Calculated properties

crystal & symmetry & functional & net spin moment [μB/atom] \\
\hline
Sr2EuFeO5 & Fmmm & r2SCAN+U & 0.0 \\